DFT results

1. SrMg6Ag2 (P4/mmm), K substituting for Sr, 1 in 4: LAK electronic DOS in a window of about ±0.4 eV centered on the Fermi energy 0.372 states/eV per atom
2. FeCo2S4 (I41/amd), neutral S vacancy, 28-atom cell: rMS-RPBEl electronic DOS in a window of about ±0.4 eV centered on the Fermi energy 0.500 states/eV per atom, spin polarization near E_F -17.25 %, net magnetic moment of the simulation cell (spin only) 11.81 Bohr magnetons, largest single-site spin moment (m_max) 3.122 Bohr magnetons
3. ZrNbCo4 (F-43m), neutral Nb vacancy, 24-atom cell: r2SCAN meta-GGA electronic DOS in a window of about ±0.4 eV centered on the Fermi energy 1.029 states/eV per atom, spin polarization near E_F -22.14 %, net magnetic moment of the simulation cell (spin only) 19.02 Bohr magnetons, largest single-site spin moment (m_max) 1.746 Bohr magnetons
4. C49-titanium disilicide, point defect Sb_{Si} (12-fold site), 1/36 substitution: HSE06 hybrid DFT electronic DOS in a window of about ±0.4 eV centered on the Fermi energy 0.231 states/eV per atom
5. Ni3PdPtZr (#160): DFT (PBEsol) electronic DOS in a window of about ±0.4 eV centered on the Fermi energy 1.076 states/eV per atom, Hill-averaged shear modulus G_H 96.59 GPa, Hill-averaged Young's modulus 252.7 GPa, largest normal-mode wavenumber at the simulation cell's Brillouin-zone center 376.7 cm^-1, Poisson's ratio from the Hill-averaged bulk and shear moduli 0.308, longitudinal wave velocity of the polycrystalline aggregate 5.437 km/s
6. Cu3O5Sr2 (#65), point defect Li_{Cu} (site 1 of 2), 1/12 substitution: HSE06 hybrid DFT electronic DOS in a window of about ±0.4 eV centered on the Fermi energy 0.149 states/eV per atom
7. HfN8Nb2Ti5 (#139): r²SCAN-L electronic DOS in a window of about ±0.4 eV centered on the Fermi energy 0.456 states/eV per atom
8. Ba2Pt8As (Cm), neutral Pt vacancy (next to 1 As and 7 Pt), 33-atom cell: DFT (PBEsol) electronic DOS in a window of about ±0.4 eV centered on the Fermi energy 0.560 states/eV per atom